Computed values

Q: What does r2SCAN+D3(BJ) give for AgAs2 (001) (space group P21/c) (3.9 Å thin film)?
A: The calculated VBM–CBM gap is 0.00 eV.

Q: What does HISS+SOC give for BiIn (space group Pmmn)?
A: The density of states within about 0.2 eV of the Fermi energy is 0.419 states/eV per atom and the average band velocity magnitude at EF is 10.74 10⁵ m/s.

Task: estimate the rVV10 result for a sheet of Hf4ZrS8Te2 (space group C2/m) (1 layer).
Answer: conduction band minimum below the vacuum level 5.12 eV

Task: estimate the hybrid DFT (HSE06) result for a Sn_Al center (site 1 of 2) in Al2CaO4 (space group P21/m) (1 of 8 replaced).
Answer: calculated largest energy gap near the Fermi level 3.642 eV, calculated E_gap (HOMO-LUMO) 1.145 eV, total spin moment ms of the cell 1 μ_B and highest spin moment of any atom 0.171 μ_B

Task: estimate the MACE-MPA-0 (machine-learned potential) result for MoV3W3 (space group P-1).
Answer: formation energy -0.09 eV/atom

Task: estimate the optB86b-vdW result for a thin (110)-oriented layer of CoGaMnNb (thickness ~10 Å, Rh replacing the outermost Co atoms).
Answer: magnetic moment 0.21 μB/atom

Task: estimate the hybrid DFT (HSE06) result for a neutral Zr vacancy in ZrPtS3Te (space group P3m1) (24-atom cell).
Answer: calculated largest energy gap near the Fermi level 0.663 eV and calculated E_gap (HOMO-LUMO) 0.000 eV

Q: What does DFT (r2SCAN) give for AuMgZn2 (100) (space group I-4m2) (10.1 Å thin film) (remark: doubtful)?
A: The workfunction is 4.18 eV.

Q: What does MS-PBEl give for BaGeNi (100) (space group Pnma) (11.7 Å thin film)?
A: The density of states within about 0.2 eV of the Fermi energy is 0.743 states/eV per atom.

Q: What does DFT (r2SCAN) give for C4Hf2TaV (space group R-3m)?
A: The density of states within about 0.4 eV of the Fermi energy is 0.321 states/eV per atom.

Task: estimate the v2-sregTM result for a Sn_Mg center in GaIn9Mg2 (space group P4/mmm) (1 of 4 replaced).
Answer: density of states within about 0.4 eV of the Fermi energy 0.434 states/eV per atom

Q: What does DFT (r2SCAN) give for AgCu2La8 (space group C2/m)?
A: The shortest interatomic distance is 2.833 Å.

Task: estimate the SG4 result for a neutral V_N center (site 1 of 3) in CN6Ti7 (space group C2/m) (42-site supercell, all Δμ = 0 relative to the elemental phases) (remark: doubtful: it includes the strain energy of another functional's geometry).
Answer: energy of formation 2.68 eV

Q: What does LDA (VWN) give for Al2CuNi (110) (space group P4/mmm) (8.2 Å thin film) (remark: doubtful: it includes the strain energy of another functional's geometry)?
A: The surface energy is 1.60 J/m^2.

Task: estimate the BEEF-vdW result for Sn3Yb (111) (space group Pm-3m) (8.0 Å thin film).
Answer: density of states within about 0.2 eV of the Fermi energy 0.567 states/eV per atom

Q: What does DFT (PBEsol) give for In substituting for Sr (site 2 of 2) in alpha-SrSiO3 (space group C2/c) (1 in 6)?
A: The ΔE_sub is 5.68 eV.